{"compound": "a 6-layer stack of WS2 in AbA BcB AbA BcB CaC AbA stacking", "system": "sites lettered from the bottom, anions in capitals", "method": "rev-vdW-DF2", "remark": "not checked against measurements", "average electrostatic potential at the atoms of layer 2 relative to those of layer 1 (layers numbered from the bottom) [mV]": -51.4, "average electrostatic potential at the atoms of layer 3 relative to those of layer 2 (layers numbered from the bottom) [mV]": 60.0, "average electrostatic potential at the atoms of layer 4 relative to those of layer 3 (layers numbered from the bottom) [mV]": -60.7, "average electrostatic potential at the atoms of layer 5 relative to those of layer 4 (layers numbered from the bottom) [mV]": -61.2, "average electrostatic potential at the atoms of layer 6 relative to those of layer 5 (layers numbered from the bottom) [mV]": -68.8}
{"compound": "a 4-layer stack of GaSe in AbbA BccB CbbC AccA stacking", "system": "sites lettered from the bottom, anions in capitals", "method": "HSE06 on r²SCAN+rVV10 geometries", "remark": "not checked against measurements", "average electrostatic potential at the atoms of layer 2 relative to those of layer 1 (layers numbered from the bottom) [mV]": -7.8, "average electrostatic potential at the atoms of layer 3 relative to those of layer 2 (layers numbered from the bottom) [mV]": 0.0, "average electrostatic potential at the atoms of layer 4 relative to those of layer 3 (layers numbered from the bottom) [mV]": 7.8}